Crystal & Symmetry & Case & Functional & Result \\
\hline
TaMo4CN4 & P3m1 & neutral Mo vacancy (site 4 of 4), 40-atom cell & WC & near-Fermi-level density of states (DOS, window half-width ≈ 0.4 eV) 0.436 states/eV per atom \\
(10$\bar{1}$1) Ag$_2$CaLi$_2$As$_2$ surface & R$\bar{3}$m & 11.2 Å thin film & DFT-r2SCAN & VBM depth below vacuum 3.6 eV \\
Bi3AsS3 & P21/m & neutral Bi vacancy (next to 1 As and 6 S), 28-atom cell, from the pure elements & PET-OMat-S (machine-learned potential) & formation enthalpy 3.6 eV \\
LaH$_2$I & R$\bar{3}$m & two-dimensional crystal, 1L & HSEsol & VBM depth below vacuum 6.5 eV \\